Calculated properties

compound & symmetry & functional & ΔH$_f$ [eV per atom] \\
\hline
Zr3TiSb4 & R3 & DFT (r2SCAN) & -0.72 \\
ternary skutterudite Rh$_2$Ge$_3$S$_3$ & - & DFT (r2SCAN) & -0.61 \\
La$_2$In$_3$Ga & Pmm2, orthorhombic & DFT (r2SCAN) & -0.67 \\
RbPb2F7 & Cmmm & DFT (r2SCAN) & -2.41 \\